DFT results

Crystal & Space group & Theory & Result \\
\hline
CuGeAsS & Pmn2₁ & an optimally tuned hybrid (PBE-based) & optimally tuned short-range exact-exchange fraction 24.2 %; spatial spread of the Wannier orbital on which the hybrid functional is tuned 0.97 Å² \\
U₃Co₂Ge₇ & Cmmm & r²SCAN & maximum local magnetic moment 2.40 Bohr magnetons; Js 0.00 T; spin polarization ratio at the Fermi energy (absolute value) 0.00 %; magnetic energy difference ΔE = E_other − EFM (lowest-energy other order) -45 meV per magnetic atom \\